Task: estimate the PBEsol result for a neutral N vacancy (next to 1 In and 5 Sc) in monoclinic Sc2InN3 [P21/m, #11] (vs. pure elements, 24 atoms/cell).
Answer: formation energy 3.35 eV

Q: What does LDA give for tetragonal PdPt(100) surface [P4/nmm, #129] (thickness t = 6.9 Å)?
A: The surface energy is 2.33 J/m2.

Task: estimate the PBE result for a (001) surface slab of Ru2Al3 (ca. 14 Å thick) (remark: doubtful).
Answer: density of states within about 0.2 eV of the Fermi level 0.203 states/eV per atom

Task: estimate the r2SCAN result for monoclinic In2GaAlSb4(010) surface [Cm, #8] (thickness t = 9.1 Å).
Answer: mean distance to the nearest neighbour 2.700 Å, distance between the film's outermost nuclei 7.461 Å and shortest distance between two atoms 2.637 Å

Task: estimate the r2SCAN result for a neutral O vacancy (next to 2 W) in tetragonal WO3 [P4/ncc] (32-atom cell) (remark: doubtful).
Answer: net spin moment of the cell 0.444 μB and largest spin moment on one atom 0.041 μB

Q: What does BKS (force field) give for orthorhombic silicon(IV) oxide(010) surface [Pna21, #33] (thickness t = 7.1 Å) (remark: doubtful)?
A: The surface energy is 2.80 J/m2.
As measured, SiO2 (amorphous) has a mean surface energy of 0.27 J/m² (surface enthalpy).

Task: estimate the PET-OMat-S (machine-learned potential) result for monoclinic In5GaAl2As8 [Pm, #6].
Answer: formation energy -0.29 eV/atom

Task: estimate the PBE result for substitutional vanadium on the Te site in tetragonal CsLiTeO4 [I-4, #82] (substitution level 1/4) (remark: doubtful).
Answer: substitution energy -3.99 eV

Task: estimate the PBEsol result for chalcopyrite silver aluminium diselenide [I-42d, #122].
Answer: density 5.048 g/cm³, mean distance to the nearest neighbour 2.456 Å, lattice constant a 5.908 Å, lattice constant c 11.04 Å and mean distance from Ag to its 4 nearest neighbours 2.611 Å
When AgAlSe2 (I-42d) is measured, the density is 5.07 g/cm³ (chalcopyrite, X-ray) and a = 5.968, c = 10.77 Å (chalcopyrite, 298 K).

Task: estimate the HSE06@PBE result for the (110) surface of rock-salt PbSe [Fm-3m] (8.6 Å film).
Answer: computed smallest direct gap 1.737 eV
Experiment gives bulk PbSe (rocksalt, Fm-3m) a smallest direct gap of 0.29 eV (300 K, direct).

Q: What does vdW-DF-cx give for a neutral Sn-on-S antisite defect (5-fold site) in orthorhombic PbSnS2 [Amm2, #38] (vs. pure elements, 24 atoms/cell) (remark: doubtful: it includes the strain energy of another functional's geometry)?
A: The formation energy is 2.49 eV.

Task: estimate the PBE+D3(BJ) result for an isolated sheet of trigonal TiSSe [P3m1, #156] (1-layer slab).
Answer: mean distance to the nearest neighbour 2.454 Å, height between the outermost atoms 2.986 Å and lattice constant a 3.430 Å